Relaxed structures from a DFT study of interstitial C near the interface of SiO2 on the polar faces of 4H-SiC (model 3)

They can include metastable forms and reference structures, such as a clean host or a free molecule. Learned potentials proposed many of the starting structures, and made any amorphous part.

A periodic cell (C92H8O62Si119, charge -1, net moment 1 μB), relaxed in r2SCAN:
281
Lattice="11.0972 0 0 -0.4268 11.089 0 -0.2774 0.1456 26.3739" pbc="T T T"
C 4.136 4.534 0.602
C 3.261 7.508 0.609
C 8.023 0.813 0.663
C 5.031 1.558 0.703
C 10.133 3.053 0.729
C 7.143 3.792 0.681
C 1.156 5.253 0.748
C 5.504 9.657 0.656
C 0.057 0.144 0.773
C 1.982 2.241 0.774
C 9.302 6.013 0.774
C 6.327 6.75 0.754
C 0.352 8.205 0.804
C 8.543 9.018 0.753
C 2.404 10.45 0.835
Si 3.729 2.792 1.24
Si 9.766 1.302 1.265
Si 6.744 2.05 1.302
Si 0.73 3.532 1.342
Si 8.854 4.284 1.307
Si 5.864 5.018 1.293
Si 2.867 5.767 1.267
Si 8.048 7.265 1.328
Si 5.01 7.966 1.291
Si 7.192 10.196 1.325
Si 4.187 10.909 1.266
Si -0.1 6.496 1.36
Si 2.031 8.696 1.382
Si 10.243 9.504 1.356
Si 1.633 0.597 1.622
C 9.723 1.309 3.201
C 6.728 2.049 3.199
C 3.73 2.793 3.173
C 0.746 3.529 3.238
C 8.858 4.269 3.211
C 5.863 5.009 3.191
C 2.885 5.754 3.183
C -0.097 6.487 3.25
C 8.018 7.243 3.224
C 5.009 7.965 3.196
C 7.163 10.185 3.22
C 4.17 10.914 3.193
C 2.042 8.697 3.269
C 10.175 9.46 3.258
C 1.62 0.577 3.417
Si 6.305 0.32 3.833
Si 8.439 2.539 3.83
Si 5.442 3.284 3.816
Si 2.46 4.026 3.829
Si 7.58 5.506 3.828
Si 4.586 6.241 3.826
Si 6.726 8.459 3.835
Si 3.349 1.075 3.882
Si 0.309 1.819 3.901
Si 10.565 4.766 3.858
Si 1.611 6.972 3.866
Si 9.727 7.731 3.862
Si 3.746 9.196 3.856
Si 0.763 9.918 3.933
Si 8.876 10.678 3.852
C 6.304 0.315 5.737
C 8.438 2.536 5.736
C 5.446 3.279 5.722
C 2.464 4.021 5.738
C 7.58 5.498 5.733
C 4.589 6.238 5.73
C 6.723 8.45 5.739
C 3.334 1.067 5.775
C 0.321 1.81 5.788
C 10.573 4.763 5.757
C 1.614 6.972 5.764
C 9.722 7.72 5.764
C 3.743 9.195 5.758
C 0.76 9.924 5.815
C 8.869 10.669 5.757
Si 6.726 2.042 6.346
Si 5.87 5.005 6.347
Si 1.613 0.574 6.4
Si 9.713 1.305 6.378
Si 3.746 2.794 6.369
Si 0.759 3.535 6.383
Si 8.865 4.265 6.355
Si 2.89 5.742 6.373
Si -0.094 6.488 6.384
Si 8.011 7.223 6.361
Si 5.018 7.957 6.367
Si 2.042 8.692 6.404
Si 10.144 9.438 6.405
Si 7.159 10.169 6.363
Si 4.177 10.915 6.381
C 6.723 2.033 8.235
C 8.873 4.264 8.242
C 5.866 5.001 8.238
C 1.609 0.57 8.301
C 9.718 1.295 8.26
C 3.737 2.788 8.255
C 0.764 3.529 8.277
C 2.886 5.74 8.269
C -0.088 6.492 8.28
C 8.017 7.22 8.252
C 5.013 7.949 8.262
C 2.038 8.692 8.3
C 10.147 9.436 8.303
C 7.16 10.156 8.258
C 4.167 10.908 8.268
Si 7.158 3.767 8.837
Si 10.992 0.073 8.931
Si 8.011 0.796 8.864
Si 5.007 1.551 8.876
Si 2.044 2.298 8.921
Si 10.149 3.018 8.876
Si 4.156 4.504 8.89
Si 1.182 5.255 8.913
Si 9.302 5.995 8.881
Si 6.311 6.727 8.868
Si 3.309 7.455 8.922
Si 0.332 8.212 8.946
Si 8.446 8.931 8.92
Si 5.448 9.673 8.886
Si 2.462 10.418 8.92
C 8.004 0.78 10.741
C 7.162 3.763 10.703
C 6.319 6.726 10.749
C -0.112 0.076 10.847
C 4.996 1.545 10.764
C 2.047 2.3 10.833
C 10.15 3.003 10.758
C 4.147 4.5 10.787
C 1.175 5.253 10.816
C 9.319 5.994 10.769
C 3.3 7.445 10.836
C 8.456 8.917 10.838
C 5.445 9.662 10.775
C 2.459 10.417 10.819
C 0.338 8.221 10.872
Si 6.723 2.031 11.293
Si 8.88 4.257 11.312
Si 5.877 4.995 11.31
Si 1.609 0.57 11.446
Si 9.668 1.303 11.432
Si 0.74 3.526 11.417
Si 8.026 7.17 11.438
Si 5.025 7.931 11.393
Si 7.156 10.149 11.396
Si 4.175 10.901 11.403
Si 3.762 2.79 11.475
Si 2.871 5.713 11.477
Si -0.085 6.489 11.469
Si 2.052 8.708 11.5
Si 10.151 9.449 11.52
C 6.717 2.006 13.106
C 8.906 4.265 13.134
C 5.859 4.997 13.127
C 1.611 0.598 13.33
C 0.709 3.527 13.299
C 5.031 7.892 13.266
C 7.142 10.12 13.274
C 4.196 10.891 13.292
C 9.615 1.309 13.361
C 2.863 5.686 13.435
C -0.061 6.496 13.392
C 8.031 7.121 13.364
C 2.084 8.731 13.44
C 3.794 2.791 13.461
C 10.157 9.471 13.485
Si 6.329 0.343 13.795
Si 0.242 1.803 13.848
Si 6.743 8.359 13.85
Si 3.364 1.031 13.934
Si 8.286 2.665 13.867
Si 5.651 3.312 13.901
Si 10.512 4.767 13.893
Si 7.539 5.277 13.886
Si 4.63 6.15 13.856
Si 1.652 7.005 14.047
Si 9.717 7.693 14.023
Si 3.86 9.166 13.98
Si 8.78 10.669 14.012
Si 2.388 3.924 14.051
Si 0.808 10.002 14.077
C 7.17 3.742 15.115
O 6.46 0.561 15.413
O 0.099 1.862 15.461
O 10.196 4.818 15.52
O 4.832 5.95 15.463
H 9.7 7.659 15.506
O 6.712 8.237 15.474
O 3.425 0.837 15.557
O 4.235 9.124 15.614
O 8.46 10.675 15.646
O 2.048 3.642 15.685
O 1.776 7.197 15.685
O 1.008 10.249 15.723
H 7.177 3.734 16.2
Si 1.014 2.646 16.533
Si 5.559 8.713 16.509
Si 7.116 11.094 16.484
Si 2.398 0.163 16.613
Si 10.495 4.867 17.109
Si 4.708 6.005 17.062
Si 1.856 6.74 17.24
O 1.711 1.45 17.349
O 6.303 9.926 17.288
O 7.933 1.165 17.514
O -0.011 3.414 17.517
O 0.582 5.848 17.486
O 3.176 5.864 17.5
O 5.243 7.48 17.513
O 5.482 4.745 17.69
O 2.705 10.504 17.825
O 9.299 5.47 18.02
O 1.798 7.822 18.436
Si 7.631 1.626 19.022
O 7.048 3.143 19.016
Si 5.694 4.021 19.126
Si 2.565 10.48 19.444
O 4.45 3.074 19.546
Si 9.59 6.201 19.472
O 10.479 7.579 19.45
O 6.522 0.652 19.71
Si 0.875 8.175 19.74
O 1.133 9.785 19.842
O 9.007 1.539 19.857
O 3.82 9.555 19.915
O 8.13 6.602 20.025
O 3.04 0.885 20.081
O 5.847 5.217 20.189
O 10.384 5.067 20.333
O 5.857 7.824 20.604
Si 3.831 2.145 20.739
Si 6.701 6.453 20.768
Si 4.751 8.914 21.081
O 1.324 7.58 21.185
Si 6.269 0.595 21.329
Si 9.089 1.546 21.489
O 5.003 1.538 21.671
O 2.928 3.072 21.699
Si 10.365 4.41 21.822
O 5.534 10.157 21.768
O 9.513 3.055 21.89
O 7.562 1.262 22.009
O 10.057 0.441 22.083
O 2.823 5.71 22.103
O 3.754 8.162 22.096
O 6.995 6.047 22.305
Si 2.432 7.269 22.328
O 0.725 4.171 22.451
Si 2.325 4.255 22.616
O 9.623 5.519 22.715
O 8.392 9.652 23.039
Si 8.203 5.863 23.358
Si 9.458 10.848 23.624
O 1.937 7.58 23.877
O 0.346 0.247 24.029
O 8.416 7.246 24.104
O 2.768 4.178 24.19
Si 7.745 8.701 24.177
O 6.138 8.549 24.338
O 8.94 0.861 24.408
O 7.899 4.774 24.494
O 5.342 4.297 24.601
O 6.969 2.384 24.703
O 3.774 9.204 24.741
O 5.866 11.097 24.652
O 4.019 6.467 24.765
Si 3.933 4.878 25.102
Si 3.083 7.769 25.071
Si 7.537 0.957 25.167
Si 6.774 3.873 25.202
Si 5.266 9.679 25.153
O 9.636 9.786 25.17
Si 0.808 0.489 25.535
O 1.402 2.049 25.737
C 8.427 9.383 25.669
O 1.707 10.608 25.798
H 4.761 1.691 25.978
H 9.894 3.217 26.004
H 0.825 5.384 26.023
H 6.061 6.9 26.031
H 9.051 6.187 26.055
H 0.076 8.365 26.082

A periodic cell (C92H8O62Si119, charge -1, net moment 1 μB), relaxed in r2SCAN:
281
Lattice="11.0972 0 0 -0.4268 11.089 0 -0.2774 0.1456 26.3739" pbc="T T T"
C 4.119 4.488 0.603
C 3.27 7.488 0.582
C 8.038 0.785 0.671
C 5.04 1.522 0.708
C 1.941 2.16 0.682
C 10.127 3.006 0.715
C 7.136 3.766 0.67
C 1.15 5.23 0.716
C 5.512 9.645 0.671
C 0.019 0.011 0.8
C 9.291 5.971 0.775
C 6.305 6.707 0.757
C 0.322 8.242 0.755
C 8.498 8.979 0.842
C 2.468 10.428 0.844
Si 3.689 2.728 1.209
Si 2.86 5.741 1.248
Si 9.793 1.247 1.258
Si 6.743 2.025 1.301
Si 0.738 3.483 1.292
Si 8.857 4.241 1.302
Si 5.842 4.976 1.293
Si -0.1 6.494 1.303
Si 8.023 7.202 1.338
Si 5.005 7.944 1.29
Si 4.209 10.89 1.316
Si 2.034 8.68 1.371
Si 7.171 10.187 1.378
Si 10.207 9.453 1.478
Si 1.619 0.564 1.56
C 9.73 1.279 3.201
C 6.733 2.027 3.199
C 3.722 2.76 3.157
C 0.75 3.503 3.208
C 8.858 4.242 3.204
C 5.858 4.981 3.189
C 2.884 5.734 3.168
C -0.093 6.479 3.216
C 8.014 7.216 3.229
C 5.01 7.945 3.196
C 4.188 10.895 3.225
C 2.048 8.68 3.267
C 10.161 9.423 3.337
C 7.163 10.17 3.253
C 1.62 0.538 3.385
Si 8.447 2.514 3.826
Si 5.433 3.255 3.806
Si 2.458 4 3.807
Si 10.575 4.745 3.827
Si 7.577 5.475 3.825
Si 4.582 6.217 3.818
Si 1.611 6.954 3.85
Si 6.724 8.435 3.844
Si 6.308 0.307 3.858
Si 3.338 1.048 3.871
Si 0.322 1.791 3.88
Si 9.725 7.692 3.879
Si 3.748 9.176 3.862
Si 0.77 9.898 3.939
Si 8.876 10.663 3.884
C 8.44 2.518 5.734
C 5.444 3.258 5.717
C 2.464 4.003 5.724
C 10.576 4.745 5.739
C 7.578 5.477 5.73
C 4.588 6.219 5.725
C 6.724 8.43 5.745
C 6.307 0.3 5.753
C 3.33 1.047 5.77
C 0.325 1.79 5.776
C 1.612 6.954 5.756
C 9.72 7.69 5.776
C 3.745 9.175 5.763
C 0.764 9.904 5.821
C 8.867 10.654 5.778
Si 6.728 2.029 6.347
Si 8.869 4.248 6.346
Si 5.867 4.985 6.34
Si 1.613 0.557 6.396
Si 9.718 1.291 6.378
Si 3.742 2.775 6.359
Si 0.76 3.516 6.369
Si 2.888 5.723 6.363
Si -0.092 6.465 6.381
Si 8.009 7.2 6.365
Si 5.017 7.937 6.368
Si 2.043 8.672 6.403
Si 10.146 9.416 6.407
Si 7.158 10.152 6.374
Si 4.174 10.899 6.38
C 6.724 2.023 8.236
C 3.736 2.775 8.249
C 8.876 4.252 8.236
C 5.866 4.987 8.235
C 1.607 0.557 8.299
C 9.72 1.284 8.261
C 0.764 3.516 8.269
C 2.885 5.726 8.263
C -0.087 6.476 8.28
C 8.015 7.204 8.255
C 5.013 7.934 8.263
C 2.038 8.676 8.3
C 10.147 9.42 8.305
C 7.158 10.141 8.265
C 4.165 10.894 8.268
Si 7.16 3.756 8.833
Si 10.991 0.06 8.928
Si 8.011 0.785 8.862
Si 5.006 1.54 8.87
Si 2.042 2.285 8.913
Si 10.15 3.007 8.872
Si 4.155 4.491 8.883
Si 1.183 5.24 8.908
Si 9.302 5.981 8.879
Si 6.31 6.713 8.868
Si 3.309 7.439 8.919
Si 0.332 8.197 8.943
Si 8.445 8.916 8.921
Si 5.446 9.659 8.885
Si 2.459 10.404 8.914
C 8.004 0.772 10.739
C 7.163 3.758 10.702
C -0.114 0.067 10.845
C 4.995 1.538 10.758
C 2.045 2.291 10.828
C 10.149 2.996 10.757
C 4.147 4.492 10.782
C 1.177 5.244 10.814
C 9.319 5.986 10.77
C 6.318 6.717 10.751
C 3.3 7.435 10.835
C 8.455 8.907 10.84
C 5.443 9.652 10.774
C 2.455 10.409 10.813
C 0.337 8.212 10.869
Si 6.723 2.025 11.286
Si 8.881 4.249 11.312
Si 5.875 4.987 11.309
Si 1.607 0.562 11.44
Si 9.668 1.296 11.428
Si 0.74 3.519 11.413
Si 8.024 7.161 11.439
Si 5.024 7.921 11.393
Si 7.155 10.141 11.391
Si 4.171 10.894 11.392
Si 3.761 2.782 11.466
Si 2.873 5.704 11.474
Si -0.086 6.481 11.464
Si 2.05 8.7 11.492
Si 10.149 9.44 11.517
C 6.716 2.004 13.098
C 8.905 4.26 13.137
C 5.857 4.992 13.128
C 1.607 0.595 13.326
C 0.71 3.524 13.297
C 5.029 7.888 13.27
C 7.14 10.117 13.269
C 4.19 10.89 13.278
C 9.614 1.306 13.358
C 2.866 5.682 13.439
C -0.062 6.492 13.388
C 8.028 7.116 13.371
C 2.081 8.729 13.431
C 3.793 2.788 13.453
C 10.154 9.467 13.486
Si 6.322 0.34 13.777
Si 0.24 1.801 13.846
Si 3.361 1.031 13.921
Si 8.284 2.66 13.865
Si 5.648 3.307 13.895
Si 10.513 4.764 13.89
Si 7.537 5.272 13.887
Si 4.634 6.146 13.867
Si 6.74 8.359 13.851
Si 2.389 3.921 14.045
Si 1.651 7.002 14.035
Si 9.717 7.689 14.022
Si 3.854 9.168 13.966
Si 8.777 10.669 14.006
Si 0.807 9.999 14.071
C 7.164 3.735 15.116
O 6.439 0.56 15.395
O 3.424 0.851 15.545
O 0.094 1.87 15.46
O 10.208 4.826 15.522
O 4.856 5.946 15.479
H 9.704 7.654 15.506
O 6.701 8.259 15.479
O 4.222 9.151 15.601
O 8.452 10.689 15.643
O 2.052 3.641 15.682
O 1.775 7.203 15.672
O 1.014 10.248 15.719
H 7.17 3.729 16.201
Si 1.017 2.65 16.527
Si 5.543 8.752 16.501
Si 7.102 11.113 16.462
Si 2.403 0.169 16.599
Si 10.512 4.881 17.108
Si 4.707 6.048 17.076
Si 1.864 6.757 17.224
O 1.708 1.448 17.343
O 6.293 9.957 17.287
O 7.897 1.213 17.47
O 0.006 3.429 17.52
O 0.589 5.875 17.497
O 3.172 5.864 17.485
O 5.199 7.538 17.512
O 5.506 4.864 17.803
O 2.731 10.527 17.809
O 9.324 5.488 18.03
O 1.837 7.86 18.401
Si 7.593 1.677 18.97
O 7.027 3.188 19.013
Si 5.716 4.111 19.218
O 10.525 7.638 19.424
Si 2.594 10.526 19.425
Si 9.639 6.261 19.454
O 4.458 3.184 19.642
O 6.52 0.687 19.69
Si 0.93 8.208 19.715
O 8.988 1.628 19.783
O 1.172 9.82 19.836
O 3.851 9.617 19.911
O 3.07 0.937 20.046
O 8.191 6.672 20.014
O 5.979 5.236 20.344
O 10.43 5.162 20.358
O 5.92 7.896 20.476
Si 3.834 2.177 20.768
Si 6.783 6.567 20.79
Si 4.803 8.934 21.029
O 1.401 7.59 21.142
Si 6.274 0.609 21.308
Si 9.047 1.696 21.396
O 5.013 1.541 21.677
O 2.889 3.023 21.752
O 9.414 3.193 21.839
Si 10.352 4.501 21.835
O 5.589 10.163 21.752
O 10.104 0.642 21.972
O 7.587 1.266 21.98
O 3.857 8.086 22.009
O 2.826 5.657 22.067
Si 2.512 7.236 22.274
O 7.101 6.41 22.369
O 0.689 4.164 22.46
Si 2.294 4.234 22.637
O 9.627 5.587 22.763
O 8.77 9.638 23.273
Si 8.243 6.014 23.438
Si 9.549 11.066 23.441
O 2.052 7.565 23.815
O -0.061 11.077 24.017
O 2.707 4.178 24.212
O 8.653 7.284 24.326
O 9.041 0.823 24.449
Si 8.062 8.76 24.432
O 7.754 4.909 24.478
O 6.451 8.623 24.484
O 5.277 4.114 24.605
O 7.163 2.424 24.666
O 3.989 9.078 24.651
O 5.965 11.107 24.66
O 4.076 6.391 24.763
H 0.007 8.286 24.894
Si 3.166 7.729 25.046
Si 3.917 4.81 25.115
Si 7.614 0.979 25.189
Si 6.758 3.867 25.193
Si 5.39 9.673 25.18
Si 0.39 10.891 25.578
C 0.102 8.962 25.739
O 1.32 1.792 25.753
O 8.451 9.475 25.819
O 2.064 10.658 25.763
H 4.754 1.614 25.984
H 9.897 3.149 25.99
H 0.843 5.358 25.989
H 6.048 6.855 26.035
H 9.023 6.13 26.06

A periodic cell (C92H8O62Si119, charge -1, net moment 1 μB), relaxed in r2SCAN:
281
Lattice="11.0972 0 0 -0.4268 11.089 0 -0.2774 0.1456 26.3739" pbc="T T T"
C 3.304 7.476 0.526
C 8.032 0.789 0.62
C 4.124 4.477 0.591
C 8.5 8.885 0.605
C 5.03 1.523 0.694
C 1.987 2.161 0.689
C 10.128 2.97 0.732
C 7.136 3.758 0.673
C 1.161 5.198 0.717
C 6.308 6.692 0.746
C 5.508 9.664 0.655
C 2.454 10.426 0.692
C 9.304 5.928 0.811
C 0.327 8.132 0.789
C 10.554 11.042 0.941
Si 3.724 2.739 1.238
Si 2.875 5.733 1.222
Si 9.697 1.254 1.337
Si 6.741 2.012 1.274
Si 0.736 3.466 1.284
Si 8.851 4.215 1.321
Si 5.85 4.971 1.291
Si 8.028 7.197 1.292
Si 5.028 7.947 1.26
Si 2.035 8.662 1.257
Si 7.228 10.127 1.256
Si 4.205 10.883 1.271
Si -0.1 6.42 1.364
Si 10.12 9.313 1.422
Si 1.592 0.492 1.487
C 2.889 5.723 3.145
C 9.714 1.264 3.235
C 6.736 2.006 3.179
C 3.731 2.749 3.158
C 0.758 3.473 3.192
C 8.858 4.212 3.217
C 5.859 4.963 3.184
C -0.092 6.432 3.248
C 8.015 7.186 3.208
C 5.014 7.932 3.168
C 2.048 8.67 3.181
C 7.185 10.139 3.175
C 4.178 10.879 3.182
C 1.624 0.522 3.317
C 10.143 9.361 3.293
Si 6.319 0.275 3.804
Si 3.34 1.029 3.846
Si 8.435 2.496 3.844
Si 5.444 3.237 3.801
Si 2.463 3.991 3.797
Si 10.575 4.708 3.84
Si 7.578 5.458 3.817
Si 4.588 6.207 3.802
Si 1.617 6.943 3.825
Si 6.734 8.416 3.809
Si 3.745 9.16 3.819
Si 0.324 1.767 3.865
Si 9.714 7.65 3.882
Si 0.76 9.868 3.876
Si 8.871 10.621 3.859
C 6.312 0.278 5.715
C 3.329 1.031 5.743
C 8.437 2.501 5.739
C 5.448 3.241 5.707
C 2.466 3.992 5.71
C 10.58 4.718 5.741
C 7.581 5.46 5.723
C 4.592 6.205 5.708
C 1.618 6.946 5.733
C 6.727 8.416 5.72
C 3.742 9.16 5.727
C 0.332 1.769 5.757
C 9.72 7.667 5.771
C 0.763 9.888 5.772
C 8.87 10.629 5.755
Si 6.727 2.006 6.336
Si 3.744 2.76 6.343
Si 8.868 4.231 6.346
Si 5.869 4.971 6.331
Si 2.892 5.714 6.349
Si 5.019 7.926 6.345
Si 1.616 0.535 6.375
Si 9.72 1.269 6.363
Si 0.766 3.496 6.363
Si -0.087 6.447 6.371
Si 8.007 7.185 6.356
Si 2.044 8.662 6.378
Si 10.148 9.397 6.387
Si 7.16 10.133 6.354
Si 4.177 10.881 6.351
C 9.724 1.271 8.246
C 6.725 2.009 8.223
C 3.737 2.763 8.234
C 8.878 4.241 8.232
C 5.867 4.977 8.224
C 2.887 5.716 8.249
C 8.016 7.194 8.246
C 5.015 7.926 8.244
C 7.162 10.131 8.248
C 4.169 10.882 8.244
C 1.61 0.542 8.278
C 0.768 3.502 8.26
C -0.082 6.463 8.269
C 2.039 8.667 8.279
C 10.152 9.409 8.287
Si 7.16 3.746 8.825
Si 8.014 0.773 8.85
Si 5.008 1.528 8.856
Si 2.045 2.272 8.902
Si 10.153 2.995 8.864
Si 4.157 4.481 8.872
Si 1.188 5.23 8.902
Si 9.305 5.973 8.873
Si 6.311 6.705 8.859
Si 3.312 7.432 8.905
Si 0.335 8.187 8.932
Si 8.448 8.908 8.909
Si 5.45 9.649 8.871
Si 2.464 10.394 8.898
Si 10.568 11.136 8.915
C 8.007 0.767 10.727
C 4.999 1.532 10.743
C 10.153 2.991 10.748
C 7.166 3.754 10.693
C 6.32 6.712 10.742
C -0.11 0.061 10.832
C 2.048 2.285 10.816
C 4.15 4.487 10.772
C 1.183 5.239 10.808
C 9.322 5.982 10.764
C 3.304 7.431 10.823
C 8.459 8.904 10.83
C 5.447 9.647 10.763
C 2.46 10.404 10.798
C 0.34 8.207 10.86
Si 6.726 2.02 11.274
Si 8.885 4.245 11.308
Si 5.877 4.984 11.305
Si 1.61 0.557 11.429
Si 9.672 1.291 11.419
Si 0.744 3.515 11.407
Si 8.026 7.159 11.435
Si 5.027 7.916 11.39
Si 7.158 10.138 11.386
Si 4.176 10.891 11.381
Si 3.764 2.777 11.456
Si 2.88 5.701 11.472
Si -0.081 6.477 11.462
Si 2.054 8.696 11.483
Si 10.152 9.437 11.512
C 6.721 2.006 13.085
C 8.911 4.262 13.134
C 5.861 4.993 13.124
C 1.609 0.595 13.314
C 9.618 1.307 13.347
C 0.713 3.526 13.291
C 5.033 7.887 13.269
C 7.143 10.121 13.266
C 4.196 10.893 13.265
C 3.796 2.788 13.438
C 2.877 5.684 13.443
C -0.056 6.494 13.388
C 8.03 7.118 13.369
C 2.086 8.73 13.42
C 10.155 9.47 13.485
Si 6.326 0.346 13.774
Si 0.244 1.803 13.839
Si 3.364 1.033 13.907
Si 8.288 2.66 13.857
Si 5.652 3.305 13.886
Si 10.517 4.767 13.898
Si 7.54 5.271 13.884
Si 4.645 6.145 13.885
Si 6.744 8.364 13.852
Si 2.394 3.921 14.04
Si 1.66 7.005 14.038
Si 9.72 7.691 14.02
Si 3.859 9.174 13.956
Si 8.777 10.678 14.011
Si 0.812 10 14.064
C 7.166 3.732 15.11
O 6.444 0.591 15.389
O 3.428 0.861 15.529
O 0.093 1.877 15.452
O 10.209 4.836 15.532
O 4.894 5.942 15.499
H 9.706 7.657 15.504
O 6.703 8.282 15.48
O 4.227 9.181 15.586
O 8.448 10.733 15.647
O 2.058 3.64 15.673
O 1.796 7.217 15.672
O 1.026 10.251 15.709
H 7.17 3.723 16.196
Si 1.02 2.653 16.522
Si 5.544 8.79 16.496
Si 7.1 11.162 16.477
Si 2.414 0.175 16.588
Si 10.526 4.893 17.122
Si 4.735 6.08 17.102
Si 1.889 6.766 17.228
O 1.711 1.449 17.33
O 6.29 9.994 17.283
O 7.873 1.253 17.505
O 0.019 3.437 17.519
O 0.613 5.882 17.486
O 3.193 5.865 17.476
O 5.181 7.589 17.508
O 2.757 10.546 17.793
O 5.56 4.97 17.91
O 9.359 5.492 18.073
O 1.869 7.865 18.41
Si 7.595 1.717 19.02
O 7.063 3.246 19.064
Si 5.783 4.2 19.321
O 10.566 7.642 19.422
Si 2.615 10.575 19.412
Si 9.645 6.29 19.493
O 6.486 0.754 19.725
O 4.506 3.282 19.721
Si 0.953 8.244 19.713
O 8.979 1.626 19.836
O 1.193 9.858 19.809
O 3.864 9.668 19.911
O 3.098 1.001 20
O 8.203 6.77 19.999
O 10.35 5.202 20.47
O 6.086 5.29 20.483
O 5.929 7.953 20.471
Si 3.836 2.23 20.775
Si 6.848 6.682 20.864
Si 4.817 8.988 21.03
O 1.403 7.658 21.163
Si 6.254 0.662 21.349
Si 9.059 1.631 21.463
O 4.969 1.57 21.723
O 2.839 3.058 21.735
O 5.57 10.213 21.781
O 9.496 3.116 21.918
Si 10.299 4.505 21.937
O 10.015 0.467 21.959
O 7.548 1.339 22.019
O 2.827 5.703 22.045
O 3.87 8.121 21.995
Si 2.527 7.282 22.268
O 7.229 6.692 22.438
O 0.676 4.25 22.519
Si 2.279 4.288 22.616
O 9.563 5.533 22.924
O 8.699 9.621 23.36
Si 9.689 10.946 23.501
O 0.708 0.318 23.568
Si 8.285 6.245 23.585
O 2.123 7.599 23.839
O 2.717 4.218 24.182
O 9.131 0.89 24.383
O 8.888 7.397 24.546
O 7.371 2.577 24.635
O 5.259 3.976 24.628
O 7.562 5.197 24.574
O 4.186 9.013 24.595
O 6.41 0.135 24.653
O 4.175 6.345 24.73
O 6.749 8.789 24.763
Si 8.41 8.934 24.892
Si 1.326 0.554 25.044
Si 3.306 7.704 25
Si 7.698 1.074 25.098
Si 3.944 4.774 25.095
O 10.005 10.009 25.124
Si 6.777 3.942 25.191
Si 5.515 9.735 25.18
O 1.608 2.098 25.584
O 2.184 10.712 25.57
C -0.508 10.982 25.926
H 4.755 1.644 25.97
H 9.847 3.095 26.006
H 0.815 5.362 25.993
H 6.069 6.845 26.026
H 9.081 6.088 26.099
H -0.013 8.257 26.069
